Calculated properties

compound  symmetry  system  theory  remark  energy of formation [eV/atom]
orthorhombic Zr2Ru3PdSi3  Amm2  -  r²SCAN-L  doubtful: it includes the strain energy of another functional's geometry  -0.7
YZn2Ga  P63/mmc  -  r²SCAN+D3(BJ)-ATM  -  -0.5
tetragonal Na2ZnSnS4  I-42m  -  LDA  -  -0.9
tetragonal Be2SnSiAs4  I-4  -  r²SCAN+SOC  doubtful: it includes the strain energy of another functional's geometry  -0.3
tetragonal Eu4Zn7CuGa8  I-42m  -  HSE06  not the ground state; doubtful: it includes the strain energy of another functional's geometry  -0.3
Sc2BiSbTe6  Pm  sheet, 1 layer  rVV10  -  -0.6
Ba3NiRu2Ir3Sb2As4  P1  -  HSE06  doubtful: it includes the strain energy of another functional's geometry  -0.7
monoclinic La5Ta2O12  C2/m  -  PBEsol  -  -3.4